## Ca6Mg2In [P-3m1]
r²SCAN results
width of hyperbolic range: 0.00 eV
mean interband ε2 from 800 to 2500 nm: 32

## TiPdAg [P4/nmm]
r²SCAN results
width of hyperbolic range: 0.00 eV
mean interband ε2 from 800 to 2500 nm: 48

## La2AsTe [R-3m]
r2SCAN+rVV10 results
width of hyperbolic range: 0.00 eV
mean interband ε2 from 800 to 2500 nm: 4.6

## hexagonal La2Pd7Al12 [P-6]
r²SCAN results
width of hyperbolic range: 0.00 eV
mean interband ε2 from 800 to 2500 nm: 38

## ZrNi15Ge4 [P4/mmm]
r²SCAN results
width of hyperbolic range: 0.00 eV
mean interband ε2 from 800 to 2500 nm: 56

## Ca8Zn2Al [Immm]
r²SCAN results
width of hyperbolic range: 0.00 eV
mean interband ε2 from 800 to 2500 nm: 36

## tetragonal Mg5Pt4Sn [P4/mmm]
r²SCAN results
width of hyperbolic range: 0.00 eV
mean interband ε2 from 800 to 2500 nm: 44

## Hf2AuZn [P4/mmm]
r²SCAN results
width of hyperbolic range: 0.00 eV
mean interband ε2 from 800 to 2500 nm: 30

## hexagonal Ti3Nb3GeSi2 [P-62m]
r²SCAN results
width of hyperbolic range: 0.00 eV
mean interband ε2 from 800 to 2500 nm: 38

## Y4BiAs2Se [P2/m]
r2SCAN+rVV10 results
width of hyperbolic range: 0.00 eV
mean interband ε2 from 800 to 2500 nm: 2.4

## CaIn6Sn [P4/mmm]
r²SCAN results
width of hyperbolic range: 0.00 eV
mean interband ε2 from 800 to 2500 nm: 78

## tetragonal Sc3Pd2Ga [P4/mmm]
r²SCAN results
width of hyperbolic range: 0.00 eV
mean interband ε2 from 800 to 2500 nm: 29

## tetragonal Sc2HfNbO [P4/mmm]
r²SCAN results
width of hyperbolic range: 0.00 eV
mean interband ε2 from 800 to 2500 nm: 35

## hexagonal NiGe (nickel monogermanide) [P6_3/mmc]
r²SCAN results
width of hyperbolic range: 0.20 eV
mean interband ε2 from 800 to 2500 nm: 20

## rhombohedral Sc3Ni4Zn [R-3m]
r²SCAN results
width of hyperbolic range: 0.00 eV
mean interband ε2 from 800 to 2500 nm: 22

## rhombohedral LaScSe2 [R3m]
r²SCAN results
width of hyperbolic range: 0.00 eV
mean interband ε2 from 800 to 2500 nm: 35